Computed values

crystal & system & functional & remark & result \\
\hline
Cl-terminated (-111) surface of monoclinic HfO2 with 9.2 Cl atoms per nm² & reaction Hf(CH3CN)* + 4 Cl* → Hf vacancy + HfCl4(CH3CN)(g) at a top Hf atom (originally bonded to 4 O and 3 Cl), 1.31 nm² cell & HSE06-D3(BJ)//r2SCAN+rVV10 & not checked against measurements; includes the strain of a crowded layer; may include a rearrangement of the surface & energy required for desorption of the etch product 2.29 eV \\
hole-induced peroxide defect (self-trapped holes, net charge +2) in underdense amorphous InGaZnO4 (5.53 g/cm³) & mean over sites at the top of the valence band, Fermi level at the conduction band minimum, against the perfect film & HSE06 & a learned potential made the glass; not checked against measurements, and a related check on crystals missed & defect formation energy E^f[X^q] for q = +2 3.56 eV \\
aqueous-phase reaction between HCl and GeH3(OH) forming H2O and GeH3Cl & undissociated molecules at 1 mol/L in pure water, no explicit solvent & ωB97M-V/SMD//B3LYP-D4 & checked against only a few measurements & ΔG of reaction (25 °C) -49.6 kJ/mol; Eel(products) − Eel(reactants) -64.1 kJ/mol \\
CH3-functionalized a-SiO2 with 4.1 Si-CH3 sites per nm² & C atom (in C2H4O; bonded to H, O and C, and to C of the surface) of reacted MeCHO (turned into C3H7O (with CH3 from the slab, on Si)), coverage 0.69 per nm² & HSE06 ΔSCF on r2SCAN+rVV10 geometries & not checked against measurements; one small patch, and a learned potential made the glass; other products may be lower & core-level C 1s binding-energy shift (relative to C bonded to H, O and C in gaseous MeCHO) -2.86 eV \\